First-principles data

With r2SCAN meta-GGA, we obtain for the AgSrAs(10-11) surface [P6$_3$/mmc] (half a plane of Sr termination above Ag, from the bulk band edges) an electron affinity of 2.30 eV. Calculations on the (011) surface of MgFe2O4 [Imma] (ending in half a plane of Mg over Fe, from the bulk band edges) with HSE06 hybrid DFT yield an electron affinity of 2.19 eV. Calculations on the (001) surface of La3SbN2 [Pmmn] (ending in Sb over 2 La, from the bulk band edges) with r2SCAN meta-GGA yield an electron affinity of 2.57 eV. With HSE06 hybrid DFT, we obtain for the RbSb$_2$(20-1) surface [C2/m] (Sb termination above Sb and Rb, from the bulk band edges) an electron affinity of 3.88 eV. Calculations on the V$_2$Sr$_2$BaO$_8$(10-11) surface [R-3m] (half a plane of Ba termination above Sr, from the bulk band edges) with HSE06 hybrid DFT yield an electron affinity of 0.35 eV. With HSE06 hybrid DFT, we obtain for the Zn$_4$RhSc(100) surface [F-43m] (half a plane of Rh termination above 2 Zn, from the bulk band edges) an electron affinity of 3.73 eV. Calculations on the Pb$_6$O$_{10}$BN(011) surface [Pmmn] (O termination above O, from the bulk band edges) with HSE06 hybrid DFT yield an electron affinity of 3.06 eV. With r2SCAN meta-GGA, we obtain for the BiLuO$_3$(11-1) surface [C2/c] (O termination above BiO$_2$, from the bulk band edges) an electron affinity of 3.33 eV. Calculations on the ordered Cd$_{0.5}$Zn$_{0.5}$Se(10-12) surface [P3m1] (half a plane of Se termination above CdSe, from the bulk band edges) with HSE06 hybrid DFT yield an electron affinity of 4.71 eV. With HSE06 hybrid DFT, we obtain for the HfBaTe$_3$(001) surface [Pnma] (Te termination above Ba, from the bulk band edges) an electron affinity of 3.92 eV. With r2SCAN+U, we obtain for the NaFe(SO$_4$)F·2H$_2$O(001) surface [P2$_1$/m] (O termination above O and 2 H, from the bulk band edges) an electron affinity of 2.03 eV. With HSE06 hybrid DFT, we obtain for the ErBa$_2$Cl$_7$(010) surface [P2$_1$/c] (Ba termination above Cl and Cl, from the bulk band edges) (remark: 4f levels left out) an electron affinity of 0.74 eV. With HSE06 hybrid DFT, we obtain for the (110) surface of chalcopyrite BeSiAs2 [I-42d] (ending in BeSiAs2 over BeSiAs2, from the bulk band edges) an electron affinity of 3.90 eV. Calculations on the magnesium cobalt hydride(101) surface [P4/nmm] (Mg$_2$H$_3$ termination above 2 H, from the bulk band edges) with r2SCAN meta-GGA yield an electron affinity of 2.72 eV. With r2SCAN meta-GGA, we obtain for the InZn$_2$PN$_4$(110) surface [Pmn2$_1$] (In termination above N, from the bulk band edges) an electron affinity of 3.01 eV. Calculations on the InSb$_2$S$_4$Cl(20-1) surface [C2/m] (S termination above S, 2 Sb (out of Sb$_2$Cl) and 2 S, from the bulk band edges) with r2SCAN+rVV10 yield an electron affinity of 4.40 eV. With HSE06 hybrid DFT, we obtain for the BaMnO$_4$B(101) surface [Pnma] (O (out of BaO$_3$) termination above B, Ba, BaO$_2$ (out of BaO$_3$) and O, from the bulk band edges) an electron affinity of 1.61 eV. With HSE06 hybrid DFT, we obtain for the SiSeS(001) surface [C2/m] (Se termination above S, from the bulk band edges) an electron affinity of 3.20 eV. Calculations on the (10-14) surface of Ba3Mn2IrO9 [R-3m] (ending in half a plane of O over Ba, from the bulk band edges) with HSE06 hybrid DFT yield an electron affinity of 3.54 eV. Calculations on the (010) surface of ZnBeTe2 [Pmn21] (ending in ZnTe over BeTe, from the bulk band edges) with HSE06 hybrid DFT yield an electron affinity of 2.87 eV. With HSE06 hybrid DFT, we obtain for the (11-2) surface of Cu2CdGeSeS3 [Cm] (ending in Se over Ge, from the bulk band edges) an electron affinity of 4.27 eV. With r2SCAN+rVV10, we obtain for the (001) surface of tetragonal Al<sub>2</sub>BiSb [I-42d, No. 122] (terminated by a half layer of Al over BiSb, from the bulk band edges) an electron affinity of 3.78 eV. With r2SCAN meta-GGA, we obtain for the Cs$_3$NpO$_4$(OH)$_2$·3H$_2$O(111) surface [C2/c] (H (out of OH) termination above O (out of OH), H (out of OH), CsH, H, O (out of OH) and OH, from the bulk band edges) an electron affinity of 2.99 eV. With HSE06 hybrid DFT, we obtain for the ordered Ga$_{0.125}$Al$_{0.875}$N(021) surface [Cm] (GaAl$_3$N$_4$ termination above Al$_4$N$_4$, from the bulk band edges) an electron affinity of 1.39 eV. Calculations on the ordered Sn$_{0.125}$Ge$_{0.875}$Te(01-15) surface [R3m] (4 Te termination above 4 Ge, from the bulk band edges) with HSE06 hybrid DFT yield an electron affinity of 3.99 eV. Calculations on the double perovskite barium gadolinium niobate(001) surface [I4/m] (O termination above 2 Ba, from the bulk band edges) with r2SCAN meta-GGA yield an electron affinity of 0.62 eV. Calculations on the orthorhombic cesium perrhenate(001) surface (2 O termination above Cs, from the bulk band edges) with r2SCAN meta-GGA yield an electron affinity of 2.51 eV. Calculations on a (10-1)-oriented surface of kermesite (antimony oxysulfide) (S termination above S and 2 Sb, from the bulk band edges) with HSE06 hybrid DFT yield an electron affinity of 3.68 eV. With HSE06 hybrid DFT, we obtain for the Bi$_4$Ba$_8$OF$_2$(101) surface [I4/mmm] (half a plane of BaO termination above Ba, from the bulk band edges) an electron affinity of 1.53 eV. With r2SCAN+U, we obtain for the MoMnSr$_2$O$_6$(101) surface [I4/m] (half a plane of Mn termination above O, from the bulk band edges) an electron affinity of 2.35 eV. Calculations on a (01-12)-oriented surface of sapphire (alumina) (O termination above Al, from the bulk band edges) with r2SCAN meta-GGA yield an electron affinity of 0.14 eV. In experiments on Al2O3 (phase not stated), the electron affinity is 1.92 eV. With r2SCAN meta-GGA, we obtain for the InPd$_2$Hf$_2$Sb(101) surface [I-42d] (Pd termination above HfSb, from the bulk band edges) an electron affinity of 3.71 eV.